First-principles data

We ran hybrid DFT (HSE06) on ScAuAg (No. 107) (uniaxial strain ε = +1% along [110]) and found that its volume is 18.7 Å³/atom. We ran mBEEF on AuCu2Sn (No. 119) and found that its calculated band gap is 0.00 eV. When RbAg2AuS2 (C2/m) (+1.6% biaxial strain in the (010) plane) is calculated with hybrid DFT (HSE06), the calculated smallest direct gap is 2.961 eV. When YSc3C2Te2 (No. 156) is calculated with DFT (r2SCAN), the resistivity from phonons at 300 K (in the basal plane) is 44.67 μΩ cm, the electron-phonon coupling constant λ is 0.242 and the electrons' mean free path at 300 K is 7.907 nm. When Rb2Zn2OSe2 (No. 12) is calculated with DFT (r2SCAN), the static permittivity is 9.5. When KCu3O2 (P-3m1) is calculated with AM05, the energy of formation is -0.59 eV/atom. When Nb2N (R-3m) (at 8 GPa) is calculated with DFT (r2SCAN), the lattice constant a is 3.009 Å, the lattice constant c is 15.12 Å, the density is 8.393 g/cm³, the mean distance to the nearest neighbour is 2.164 Å and the mean distance from the Nb site to its 3 nearest neighbours is 2.164 Å. When Nb2N (hexagonal close-packed, P63/mmc) at ambient pressure is measured, the density is 8.08 g/cm³ (pycnometry). We ran optPBE-vdW on SrIr2Ge2 (No. 139) and found that its density of states within about 0.2 eV of the Fermi level is 0.268 states/eV per atom. When TiAuB (No. 63) is calculated with hybrid DFT (HSE06), the volume is 12.5 Å³/atom. When Ba2SrCaTe4 (No. 65) is calculated with DFT (PBEsol), the mean electronic relative permittivity is 6.439 and the long-wavelength refractive index (mean over directions) is 2.537. We ran r2SCAN+rVV10 on InGaSTe (P-3m1) (remark: doubtful: it includes the strain energy of another functional's geometry) and found that its energy of formation is -0.46 eV/atom. We ran mBEEF on GeNb2GaSb2 (No. 115) and found that its volume is 18.5 Å³/atom.